DFT results

cubic ScCo4Zn in F-43m by r2SCAN meta-GGA -> CIELAB lightness L* 82, CIE a* 6, CIE b* 4, chroma in the CIE L*a*b* colour space 7
tetragonal BaNd2ZnO5 in I4/mcm by r2SCAN meta-GGA -> per-atom electron population of the occupied O(2p) states 5.1, occupied O 2p band centre relative to the VBM -1.81 eV